According to rev-vdW-DF2, atomic O adsorbed on Ru(0001) precovered with 1.3 PhEt per nm² (1.59 nm² cell, PhEt: ethylbenzene) (remark: this method missed its lab check on clean surfaces; the clean surface's cell may differ in width) has a change in adsorption energy from the clean surface (positive if weaker) of -0.03 eV.